formula  space group  case  method  remark  result
reduced-density amorphous InGaZnO4 (ρ = 5.24 g cm⁻³)  -  In atom (bonded to 6 O; 3.83 Å from the defect) at an O vacancy (charge +2; the missing O was bonded to 1 In, 1 Ga and 2 Zn; nearest metals In at 2.3 Å, Zn at 2.4 Å, Zn at 2.5 Å, Ga at 2.8 Å and Zn at 3.4 Å)  r²SCAN  such values missed their lab check, which had only other elements; a learned potential made the glass  ¹¹⁵In quadrupole coupling C_Q (eQV_zz/h) -286 MHz; electric field gradient asymmetry parameter 0.71
bare C54 TiSi2(001) surface  -  MoO2Cl2 adsorbed on a full inhibitor layer of (dimethylamino)trimethylsilane (bound by SiMe3(NMe2) → SiC3H9* + C2H6N*; 1.3 per nm²), 1.57 nm² periodic slab, gas held at 10 Pa  transition-state theory on r2SCAN+rVV10  not checked against measurements; the slab has a lower form; with estimated vibrations  log10(equilibrium coverage) of the molecularly adsorbed species at 400 °C, as a fraction of sites and with reactions neglected 0.0
C on the O site of o-Hf0.5Zr0.5O2 sandwiched between TiN(111) electrodes having 5.6 more O per nm²  -  sheet concentration of 6.3×10¹³ cm⁻² in orthorhombic-phase Hf0.5Zr0.5O2, 6.7 Å from the electrode's outer atomic plane at interface 1, site with bonds to 2 Hf and 1 Zr  r²SCAN  one site in one model; includes a wider rearrangement of the stack; not checked against measurements  defect formation energy at the Fermi energy of the electrode relative to graphite and O2 molecules 5.87 eV
In-Ga-Zn oxide (amorphous, 2:1:3 metal atomic ratio)  -  O atom (bonded to 2 In, 1 Ga and 1 Zn; 3.06 Å from the defect) at an O vacancy (charge +2; the missing O was bonded to 1 In, 1 Ga and 2 Zn; nearest metals Zn at 2.1 Å, Zn at 2.2 Å, In at 2.4 Å, Ga at 2.5 Å and In at 3.0 Å)  r²SCAN  not checked against measurements; a learned potential made the glass; without the cell's charged background, about 0.2 eV higher per unit of positive charge; with the core hole its sign may differ  initial-state O 1s core-level binding energy shift relative to the O average in the defect-free film 0.13 eV; O 1s binding energy shift in the initial-state approximation, relative to the same atom without the defect 0.08 eV
Σ85 (11 7 0)[001] symmetric tilt grain boundary in bcc W  -  -  RPBE  not checked against measurements  work of separation 4.42 J m⁻²
N on O's site in amorphous In-Zn oxide (In:Zn = 1:5)  -  at an O site originally bonded to Zn at 1.94 Å, In at 2.09 Å, In at 2.25 Å  DD-PBE0  a learned potential made the glass; not checked against measurements, and a related check on crystals missed; one site in one model; may include the glass's own relaxation  E_CBM - E(+/-) 0.61 eV; E(+/-) - E_VBM 2.22 eV
monoclinic ZrO2(-111), hydroxylated (4.5 bridging OH per nm²)  -  reaction O-H* + HfCp2Cl2 → O-Hf(C5H5)Cl2* + CpH (HfCp2Cl2 = dichlorobis(cyclopentadienyl)hafnium), 1.33 nm² periodic slab, gas held at 10 Pa  transition-state theory on ωB97M-V//r2SCAN+rVV10  r2SCAN+rVV10 missed its lab check on sticking probabilities; a higher saddle may lie on the way; a lower path may exist; includes a rearrangement of the surface; other bonds change too; with estimated vibrations  Arrhenius parameter Ea for the rate constant from the adsorbed state at 250 °C 1.40 eV; lg(k/s⁻¹) for the reaction starting from the adsorbed state, 250 °C -1.1
amorphous SiO2 with 4.1 OH per nm²  -  reaction C3H9Si* + H2 → C3H10Si + H* at a full inhibitor layer of (dimethylamino)trimethylsilane (bound by SiMe3(NMe2) + H* → SiC3H9* + C2H7N; 2.8 per nm²), 1.45 nm² cell  HSE06-D3(BJ)//r2SCAN+rVV10  r2SCAN+rVV10 missed its lab check on layers' densities and losses; one patch of a glass that a learned potential made; the slab has a lower form  activation barrier from the adsorbed state 2.49 eV; ETS − E(separated reactants) 2.45 eV; energy of the adsorbed products relative to the separated reactants 0.74 eV; reaction energy between isolated reactants and isolated products 1.21 eV; desorption energy E_des of the gas-phase product 0.47 eV
a shorted capacitor of polar (Pca21) Hf0.5Zr0.5O2 (001) between W(110) electrodes  -  8 cation planes thick, ordered alloy, bcc W strained to fit the film, abrupt single-domain model, polarization counted from cubic fluorite  RPBE on r2SCAN+rVV10 geometries  the same calculation in HSE06 missed its lab check  φBn at the interface where P points from the electrode into the film 1.44 eV; n-type Schottky barrier with polarisation pointing towards the interface 1.69 eV; hole Schottky barrier height with polarization pointing away from the interface 2.72 eV; depth of the valence-band maximum below the electrode Fermi level (P toward the interface) 2.47 eV
a-TiO2 slab with 4.1 surface OH per nm²  -  reaction C4H9S* + H* → BuSH at a full inhibitor layer of butanethiol (bound by BuSH + OH* → C4H9S* + H2O; 2.7 per nm²), slab cell with a surface area of 1.46 nm²  r2SCAN+rVV10  one patch of a glass that a learned potential made; the reference surface relaxed to a lower form  qB(reacting O, TS) from Bader charge analysis -1.19 e; qB(reacting Ti, TS) from Bader charge analysis 2.26 e; qB(reacting H, TS) from Bader charge analysis 0.53 e; qB(reacting S, TS) from Bader charge analysis -0.49 e
N2H4* dissociation to NH2NH* + H* on F/Ir(111) with 7.8 F atoms/nm²  -  lateral cell area: 1.03 nm²  optB88-vdW//rev-vdW-DF2  not checked against measurements  ΔE_rxn (species adsorbed separately) 0.63 eV
AlN  P6_3mc  wurtzite, equibiaxial tensile strain in the (10-10) plane, out-of-plane stress relaxed  r²SCAN  -  volume strain εV at 12% in-plane biaxial strain 18.2 %; volume strain εV at 14% in-plane biaxial strain 21.4 %; volume strain εV at 16% in-plane biaxial strain 24.2 %; volume strain εV at 18% in-plane biaxial strain 26.7 %; volume strain εV at 20% in-plane biaxial strain 26.8 %
Al6Re  Cmcm  J ∥ [010] on (101), single crystal, Fuchs-Sondheimer-type diffuse surfaces with p = 0  r2SCAN + a Boltzmann size-effect model  not checked against measurements; its bulk resistivity comes from a calculation that missed its lab check  electrical resistivity as a 5 nm thin film at 295 K 62.2 μΩ·cm; electrical resistivity as a 10 nm thin film at 295 K 51.0 μΩ·cm; electrical resistivity as a 20 nm thin film at 295 K 45.2 μΩ·cm
dissociative electron attachment to gas-phase NbF3Cl2 yielding Cl⁻ and NbF3Cl  -  -  r2SCAN-D4//ωB97X-D3(BJ)  not checked against measurements  thermochemical threshold at 0 K 0.14 eV
Ca + Ru system (two neutral atoms in free space)  -  lowest state found, E_int/Vnn, with Vnn the nuclear repulsion energy  scalar-relativistic r2SCAN  not checked against measurements  ratio of the interatomic potential to the unscreened nuclear Coulomb repulsion at 0.6 Å 0.0418; ratio of the interatomic potential to the unscreened nuclear Coulomb repulsion at 0.7 Å 0.0289; ratio of the interatomic potential to the unscreened nuclear Coulomb repulsion at 0.8 Å 0.0191; ratio of the interatomic potential to the unscreened nuclear Coulomb repulsion at 0.9 Å 0.0127; ratio of the interatomic potential to the unscreened nuclear Coulomb repulsion at 1 Å 0.00848; ratio of the interatomic potential to the unscreened nuclear Coulomb repulsion at 1.1 Å 0.00570
Ti at the metal/ceramic-type coincidence boundary joining Rh(111) to the Si-terminated (111) face of 3C-SiC  -  one solute per 0.75 nm² of interface, lattice-matched at 4:3 surface cells with a 30° twist, mismatch strain of 0.7% and 0.7% taken up by SiC  r²SCAN  not checked against measurements; an idealized interface, with no sites tried inside the SiC; the conductor would break within itself first  fracture-surface segregation energy of a solute in Rh, from a bulk substitutional site to the Rh fracture surface, negative if bound -0.43 eV